Simulation summary

* FeMnCsCl6 (P312): MACE-MPA-0 (machine-learned potential) (remark: not the ground state) average volume per atom 33 Å³/atom
* NiPtTi2Ge2 (R3m): GGA-PBEsol directionally averaged hole effective mass (harmonic mean) 1.033 m0, Voigt–Reuss–Hill shear modulus 73.24 GPa, modulus of elasticity (Hill average) 191.0 GPa, stiffness matrix element C11 263.6 GPa, stiffness matrix element C12 115.1 GPa
* ScNaAsH (P63mc): GGA-PBEsol elastic-constant Debye temperature TD 330.6 K
* InPt2 (P63/mmc), external pressure of 15 GPa: sX-LDA DOS within ~0.2 eV of EF 0.232 states/eV per atom
* CdBeSi2As4 (I-4): r²SCAN a 5.598 Å, c 10.93 Å, mass per unit volume 4.629 g cm⁻³, average nearest-neighbor distance ⟨dNN⟩ 2.360 Å
* K6H2ClF3 (Cm): r²SCAN Voigt–Reuss–Hill shear modulus 13.12 GPa, modulus of elasticity (Hill average) 32.88 GPa, VRH Poisson's ratio 0.253, longitudinal sound velocity vl (polycrystalline) 4.371 km s⁻¹, speed of sound (shear waves, polycrystal) 2.513 km s⁻¹
* ordered Zr0.25Ti0.75O2 (Pm): SG4 average volume per atom 12 Å³/atom
* Au4YLa3Ge4 (C2/m): BEEF-vdW DOS within ~0.4 eV of EF 0.456 states/eV per atom
* Cu2ZnSiS4 (CZSiS) (Pmn21), [001] axis strained uniaxially by -0.75%: r²SCAN optical transition energy (median) 6.170 eV, ΔE vs. the undeformed cell 0.499 meV atom⁻¹, uniaxial stress (tension positive) -1.109 GPa
* ZnPb4Se4Te (Cm), in the Pb4SnSe4Te lattice: GGA-PBEsol average electron effective mass 0.26 m0
* CdPb3SeTe3 (Cm): r²SCAN computed smallest direct gap 1.128 eV
* CsErO2 (R-3m): PBEsol+SOC net spin moment 0.7 μ_B/atom
* SnZrHfO6 (P3m1): r²SCAN computed smallest direct gap 3.635 eV
* Fe2CaC2 (I4/mmm): r²SCAN ΔEf 0.0 eV atom⁻¹
* Sn6NiPd (P-1): HSE DOS within ~0.2 eV of EF 0.394 states/eV per atom
* Sc3HfAg4 (P4/mmm): r²SCAN a 3.390 Å, c 13.80 Å, mass per unit volume 7.801 g cm⁻³, average nearest-neighbor distance ⟨dNN⟩ 2.947 Å
* CoPtPd2 (Pmmm): GGA-PBEsol (remark: without LO-TO splitting) highest phonon wavenumber at q = 0 (without LO–TO splitting) 238 cm-1
* Mo3GaC2 (P63/mmc): RPA@r2SCAN ΔEf -0.1 eV atom⁻¹
* TaTi5 (P-62m), [0001] axis strained uniaxially by +2.4%: HSE12s average volume per atom 18 Å³/atom
* Bi3O4I (P4/mmm): LAK ΔEf -1.3 eV atom⁻¹
* CrCoSc2O6 (R-3): SevenNet-l3i5 (machine-learned potential) bulk modulus B0 121 GPa
* Ni2Pd3RuSi3 (Amm2): LAK (remark: doubtful: it includes the strain energy of another functional's geometry) ΔEf -0.4 eV atom⁻¹
* PtPdB (Cm): r²SCAN DOS within ~0.4 eV of EF 0.250 states/eV per atom, ΔE relative to the Pmn21 configuration 2.403 meV atom⁻¹
* GaHgCsF6 (P312): SCAN0 computed band gap 6.2 eV
* NbTaPdTe6 (Cm): HSE computed band gap 0.0 eV
* InMg2NaSe4 (Ama2): GGA-PBEsol ΔE relative to the I-42m configuration 22.75 meV atom⁻¹
* C12H16CdN2S8 (C2/m): rVV10 (remark: doubtful) directionally averaged hole effective mass (harmonic mean) 2.506 m0
* AuNi (R-3m), in the PdAu lattice: DFT-LDA DOS within ~0.2 eV of EF 1.465 states/eV per atom, mean carrier speed at the Fermi energy 2.610 10⁵ m/s, spin polarization P close to the Fermi level -70.09 %, maximum local spin moment 0.495 μ_B
* Ag3Ni (P4/nmm): WC net spin moment 0.1 μ_B/atom
* La2Al (Pnma): PET-OMat-S (machine-learned potential) Voigt–Reuss–Hill shear modulus 15.73 GPa, modulus of elasticity (Hill average) 41.61 GPa, VRH Poisson's ratio 0.323, longitudinal sound velocity vl (polycrystalline) 3.310 km s⁻¹, speed of sound (shear waves, polycrystal) 1.693 km s⁻¹, elastic-constant Debye temperature TD 180.3 K
* ordered Ga0.5Al0.5N (Cm): HSE06@PBE computed smallest direct gap 4.281 eV
* PdGeSi (P4/nmm): MACE-MPA-0 (machine-learned potential) ΔEf -0.1 eV atom⁻¹